DFT results

1. β-phase Si3N4(10-10) with 4.5 NH2 and 4.5 NH per nm² and 6.0 HCl per nm² adsorbed on it, 1.32 nm² cell: r²SCAN+rVV10 mean Bader charge before the modification, lifted surface N bonded to 2 H of the added atoms -1.57 e, mean q_Bader(N) after modification, lifted surface N bonded to 2 added H atoms -1.14 e
2. prereaction complex for gas-phase formation of Ti(CH3O)3F and HF from Ti(CH3O)2F2 and CH3OH by protonolysis, singlet: ωB97X-D3(BJ) titanium–fluorine distance for the bond that the reaction cleaves 1.81 Å, bond order (Mayer) of the Ti–F bond broken on going from reactants to products 0.83, hydrogen–oxygen distance for the bond that the reaction cleaves 0.97 Å, bond order (Mayer) of the H–O bond broken on going from reactants to products 0.95, distance between the Ti and O atoms that become bonded in the reaction 2.26 Å, Mayer bond order of the Ti–O bond formed in the reaction 0.29
3. H3O⁺-assisted cleavage of the Si–N bond by H3PO4 in water for the Si(CH3)2(NH2)-NHSiH3 cluster model of SiCN, 3 further explicit waters, etchant at 1 mol/L, its parts already together, associative path: r²SCAN-D4/SMD//B3LYP-D4 (remark: this method missed its lab check) reactant-complex free energy at 25 °C, referenced to the free reactants -38.0 kJ mol⁻¹, G_rel of the 1st intermediate (adduct, T = 25 °C, referenced to separated reactants) -30.5 kJ mol⁻¹, relative Gibbs energy of TS2 (hydrogen transfer, 25 °C, separated reactants as zero) -26.3 kJ mol⁻¹, ΔG of the second intermediate vs. separated reactants (adduct, 25 °C) -55.7 kJ mol⁻¹, ΔG‡ for Si-N bond cleavage via TS3 measured from the separated reactants at 25 °C -48.6 kJ mol⁻¹, product-complex free energy at 25 °C, referenced to the free reactants -83.2 kJ mol⁻¹
4. a-SiO2 after densification, reaction Si-O + HCl → Si-Cl + H-O of one molecule with one Si-O bond, at one 1.64 Å bond picked for a low transition state, with the attacked Si bonded to 4 O, and the leaving O to 2 Si at an angle of 133° to the bond: r²SCAN on r²SCAN+rVV10 geometries (remark: not checked against measurements; the glass is a bond-switching model) pre-reaction complex (PRC) formation energy from the free gas molecule and the empty glass host 0.32 eV
5. 4H-carborundum, Al–O defect pair (Al(Si)–O(C)), 4H polytype, charge -1, on the Si site with 4 C at 1.88 to 1.89 Å and the C site with 4 Si at 1.88 to 1.90 Å: r2SCAN meta-GGA Bader partial charge q on one carbon atom lying 3.0 Å from the defect center -2.73 e, Bader partial charge q on one silicon atom lying 3.2 Å from the defect center 2.74 e, Bader partial charge q on one carbon atom lying 3.5 Å from the defect center -2.75 e, Bader partial charge q on one silicon atom lying 3.5 Å from the defect center 2.75 e, Bader partial charge q on one silicon atom lying 3.6 Å from the defect center 2.72 e, Bader partial charge q on one carbon atom lying 3.6 Å from the defect center -2.75 e
6. CaTiO3 (perovskite, 8 f.u. cell, 2 Nd in place of Ca, 2 Al in place of Ti), one quasi-random cell, stress-free, space group Pm, pseudocubic axes a ≤ b ≤ c: DFT-LDA (remark: not checked against measurements; the perovskite cell's tilts and polarity may come from its cation order) ⟨B–X–B⟩ angle (B = octahedral cation, X = bridging anion) 155.5 deg, maximum absolute deviation of the lattice angles α, β, γ from 90° 0.8 deg
7. In-Zn-O in the amorphous phase (In:Zn at. ratio 1:2), In atom (neighbours O at 2.04, 2.09, 2.14, 2.23 and 2.26 Å; nearest metal Zn at 3.03 Å; 3.67 Å from the defect) at an O vacancy with one H 2.4 Å away (charge 0; as H on metal; the missing O was bonded to 2 In and 1 Zn; the metals nearest to the vacant site are In at 1.8 Å, Zn at 1.8 Å, In at 2.4 Å, In at 3.1 Å and Zn at 3.7 Å): LAK on r²SCAN geometries (remark: not checked against measurements; a learned potential made the glass; the isotropic part lacks core polarization; this form is never the stable one in HSE06) Fermi contact term for ¹¹⁵In 17.4 MHz, smallest-magnitude principal value of the ¹¹⁵In hyperfine tensor 15.7 MHz, principal hyperfine parameter A_ii of ¹¹⁵In (second largest in magnitude) 16.4 MHz, principal value of A(¹¹⁵In) with the largest magnitude 20.2 MHz
8. B diffusion in the Mo bulk: RPBE (remark: the same calculation in r2SCAN missed its lab check) diffusion activation energy Q, including any defect formation 1.20 eV
9. disilicon dinitride oxide (Cmc21), Al–P defect pair (Al(Si)–P(Si)), charge -1, spin 1/2, about C1 symmetry, nucleus: O with 2 Si at 1.61 to 1.62 Å, 3.88 Å from the atom with the most spin: HSE06 hybrid DFT (remark: this charge is never the stable one) ¹⁷O HFC principal value A_ii (lowest in magnitude) -7.21 MHz, intermediate-magnitude principal value of the ¹⁷O hyperfine tensor -7.50 MHz, ¹⁷O HFC principal value A_ii (greatest in magnitude) -9.50 MHz, core spin-polarisation contribution to A_iso(¹⁷O) 0.34 MHz
10. clean (101)-oriented anatase-type TiO2 surface, O atom (bonded to C, and to Ti of the surface) of intact adsorbed CoCp(CO)2, coverage 0.86 per nm²: r²SCAN on r²SCAN+rVV10 geometries ground-state Bader charge of O -1.21 e, Bader charge on core-ionised O, counting the hole's positive charge -0.73 e, Bader electrons gained by the adsorbate upon core-hole creation (overestimates the charge transfer) 0.10
11. shorted metal/ferroelectric/metal capacitor with a tetragonal PbTiO3 (001) film (space group P4mm) between a SrO-ended SrRuO3(001) bottom contact and a Pd(001) top contact, 17 cation planes thick, ending in TiO2, cubic perovskite SrRuO3 and fcc Pd strained to fit the film, abrupt single-domain model: r²SCAN+rVV10 (remark: not checked against measurements; carriers spilled into the film in r2SCAN+rVV10, so barriers and fields reflect a pinned band edge, not the interface) voltage on the top electrode that equalizes the depths of the two ferroelectric wells, to first order -0.39 V
12. GaN(0001) surface precovered with 3/4 ML NH2 and 1/4 ML NH3 atop Ga, with 3.8 HCl per nm² then adsorbed, reaction HCl(g) → HCl(surface, split or whole), 1.05 nm² cell: r²SCAN+rVV10 (remark: not checked against measurements; a rebuilt layer, which a real surface needn't reach; the polar slab has an unscreened field) cumulative average reaction energy up to this coverage, starting from zero -1.52 eV, mean energy of reaction for raising the coverage from 1.9 per nm² to this value -1.46 eV
13. Mg on Ga's site with added H near the interface of Si3N4 on the polar faces of Al0.25Ga0.75N, 3.1 Å into the Al0.25Ga0.75N from interface 1, the metal face, (0001), of Al0.25Ga0.75N against Si3N4: HSE06 hybrid DFT (remark: one site in one model; its depth differs with its charge; not checked against measurements) H BE w.r.t. isolated atom (Fermi level at Al0.25Ga0.75N VB maximum, positive = bound) 5.52 eV, H binding energy relative to the gas-phase atom (positive when bound, E_F midway between the VBM and CBM of Al0.25Ga0.75N) 3.66 eV, E_b vs. free H atom (E_F = E_c of Al0.25Ga0.75N, > 0 if bound) 1.80 eV
14. a shorted capacitor of polar (Pca21) Hf0.5Zr0.5O2 (001) between Ti-ended TiN(111) electrodes, 8 cation planes thick, ordered alloy, rock-salt TiN strained to fit the film, abrupt single-domain model, polarization counted from cubic fluorite, with 1/2 H added for each outermost cation at its top interface, polarized toward the top interface, planes counted from the interface that the polarization points away from: r²SCAN+rVV10 (remark: not checked against measurements) electronic density of states D(E_F) in cation layer 1 0.21 per eV per cation, electronic density of states D(E_F) in cation layer 2 0.0096 per eV per cation, electronic density of states D(E_F) in cation layer 3 0.0011 per eV per cation, electronic density of states D(E_F) in cation layer 4 9.6e-05 per eV per cation, electronic density of states D(E_F) in cation layer 5 0.00011 per eV per cation, electronic density of states D(E_F) in cation layer 6 0.0015 per eV per cation
15. Ga-Zn-O in the amorphous phase (Ga:Zn at. ratio 5:1), O atom (bonded to 2 Ga and 1 Zn; to 2 Ga and 2 Zn without the defect; 2.49 Å from the defect) at an O vacancy holding one H (charge +1; as H on metal; the missing O was bonded to 3 Ga; nearest metals Ga at 1.6 Å, Ga at 2.0 Å, Ga at 3.0 Å, Ga at 3.1 Å and Zn at 3.3 Å): r2SCAN meta-GGA (remark: not checked against measurements; a learned potential made the glass; includes a lasting rearrangement of the glass; without the cell's charged background, about 0.2 eV higher per unit of positive charge; with the core hole its sign may differ) initial-state O 1s binding energy relative to the average for oxygen in the defect-free film -0.47 eV, initial-state contribution to the O 1s binding energy shift, referenced to the same atom with no defect present -0.40 eV
16. non-crystalline Ta3N5, one N2 molecule, at one cell's lowest site, centred 2.73 Å from the nearest atom of the undisturbed glass, closest contact N to Ta 2.56 Å: r²SCAN on r²SCAN+rVV10 geometries (remark: not checked against measurements; a learned potential made the glass; for the intact gas, which may also react with the glass) ΔE_sol (free gas → dissolved state, negative if exothermic) 0.26 eV
17. antipolar o-HfO2 (Pbca) with 6.25% Y cation substitution compensated by 1.56% vacancies on the O sublattice, clamped to the polar phase's (001) plane at +2% biaxial strain, in its own lowest orientation, one quasi-random Hf30Y2O63 cell: r²SCAN+rVV10 cell volume normalized per cation site 33.98 Å^3, average biaxial film stress σ_f (compressive negative) 7.1 GPa
18. O adatom on Al-terminated Ni2Al3(10-11): r²SCAN+rVV10//rev-vdW-DF2 (remark: the same calculation in rev-vdW-DF2 missed its lab check) ΔE_f [H2O(g)/H2(g) reference] -2.28 eV
19. aq. HO2⁻ oxidation of Si(OH)3-SiH2SiH3 (Si-Si bond, Si cluster model), 3 further explicit waters, etchant at 1 mol/L, multistep oxidation: PBE0-D3(BJ)/SMD//B3LYP-D4 (remark: this method missed its lab check) largest free energy barrier at 25 °C measured from the reactants or any preceding minimum 42.5 kJ mol⁻¹, base-10 logarithm of the per-bond Eyring rate in s⁻¹ at 25 °C and an etchant concentration of 1 mol L⁻¹ 5.3
20. Ga-Zn-O in the amorphous phase (Ga:Zn at. ratio 2:1), O atom (bonded to 1 Ga and 3 Zn; 2.44 Å from the defect) at an O vacancy holding one H (charge +1; as H on metal; the missing O was bonded to 2 Ga and 1 Zn; nearest metals Ga at 1.7 Å, Zn at 2.0 Å, Ga at 2.5 Å, Zn at 2.9 Å and Ga at 3.1 Å): LAK on r²SCAN geometries (remark: such values missed their lab check; a learned potential made the glass; includes a lasting rearrangement of the glass) ¹⁷O quadrupolar coupling constant C_Q 3.23 MHz
21. c-diindium trioxide, Ni interstitial defect, charge +4, no free-carrier scattering, 1e20 defects/cm³: PBEsol (partly with r²SCAN force constants) + T-matrix and Boltzmann transport (remark: the same calculation in r2SCAN missed its lab check on dopants that give free carriers; the defect's scattering is probably a little low) lattice thermal conductivity κ_L at 300 K for a boundary mean free path of 20 nm 2.59 W/m·K, lattice thermal conductivity κ_L at 300 K for a boundary mean free path of 100 nm 3.61 W/m·K, lattice thermal conductivity κ_L at 300 K for a boundary mean free path of 1000 nm 5.51 W/m·K
22. aqueous Si–N hydrolysis of the SiF3-N(SiH3)2 cluster model of SiN_x with water as the attacking species, 2 further explicit waters, in pure water, associative path: ωB97M-V/SMD//B3LYP-D4 (remark: this method missed its lab check) third-intermediate (adduct) electronic energy relative to the reactants at infinite separation -51.6 kJ mol⁻¹, electronic energy of TS4 relative to separated reactants, 2 H transfers -21.5 kJ mol⁻¹, ΔE_el for separated reactants → Int4 (adduct) -58.4 kJ mol⁻¹, electronic energy ΔE of transition state 5 (Si–N scission) with respect to the free reactants -50.7 kJ mol⁻¹, relative electronic energy of the product complex (separated reactants set to zero) -86.7 kJ mol⁻¹
23. clean mixed-dimer GaP(001)-2×4, reaction Si2H6(g) → SiH3* + SiH3* (dissociative adsorption; SiH3 goes to the Ga atom and SiH3 to the P atom) at the two atoms of one dimer (bare Ga and bare P), 2.36 nm² cell: r²SCAN+rVV10 (remark: this method missed its lab check on barriers; the path's product lies well above the lowest) transition-state energy above the adsorbed reactants 1.00 eV, TS energy relative to isolated reactants 0.57 eV, reverse activation barrier E_a,r 0.52 eV, effective activation barrier E_eff (maximum height of any state above any preceding state) 1.00 eV
24. In-Ga-O in the amorphous phase (In:Ga at. ratio 3:1), O atom (bonded to 3 In and 1 Ga at 1.94 to 2.29 Å), defect-free, quenched sample 6: r2SCAN meta-GGA (remark: such values missed their lab check; a learned potential made the glass) ¹⁷O quadrupolar coupling constant C_Q -1.63 MHz, asymmetry η_Q of the quadrupole coupling tensor 0.61